Calculated properties

Compound & System & Method & Remark & Result \\
\hline
V_O near the a-Al$_2$O$_3$/a-InGaZnO$_4$ interface & z = 2.5 Å into a-InGaZnO$_4$ (z = 0 at interface 2), bonding neighbors: 1 Ga, 2 In, 1 Zn & hybrid DFT (HSE06) & one site in one model; one charge is only metastable; the glass itself may hold the carrier; a nearby site is lower; a lower state of another sort isn't counted; a lower structure may be missing; this method missed its lab check; includes rebonding & vertical transition level relative to the a-InGaZnO$_4$ valence band maximum, q = +1 → +2 0.87 eV; reorganisation energy released in charge state +2 after vertical charge transition from +1 2.37 eV; ΔQ between the relaxed geometries of charge states +2 and +1 23.1 amu^½ Å \\
H_i near the a-SiO$_2$/a-InGaZnO$_4$ interface & on the a-SiO$_2$ side, 0.3 Å from interface 2, bonds: 1 O at charge +1, 1 In and 1 Zn at charge -1 & hybrid DFT (HSE06) & one site in one model; one charge is only metastable; the H stays a proton, with its electrons on the stack's own atoms; a charge may be bound only by the small cell; this method missed its lab check; includes rebonding & vertical transition level relative to the a-InGaZnO$_4$ valence band maximum, q = -1 → 0 0.10 eV; reorganisation energy released in charge state 0 after vertical charge transition from -1 3.26 eV; ΔQ between the relaxed geometries of charge states 0 and -1 10.9 amu^½ Å \\
V_O near the a-HfO$_2$/a-InGaZnO$_4$ interface & z = 0.8 Å into a-HfO$_2$ (z = 0 at interface 1), bonding neighbors: 1 Ga, 2 Hf, 1 Zn & hybrid DFT (HSE06) & one site in one model; one charge is only metastable; a nearby site is lower; a lower state of another sort isn't counted; includes a wider rearrangement of the stack; not converged with the cell's size; a lower structure may be missing; this method missed its lab check; includes rebonding & vertical transition level relative to the a-InGaZnO$_4$ valence band maximum, q = +1 → +2 2.41 eV; reorganisation energy released in charge state +2 after vertical charge transition from +1 2.14 eV; ΔQ between the relaxed geometries of charge states +2 and +1 20.1 amu^½ Å \\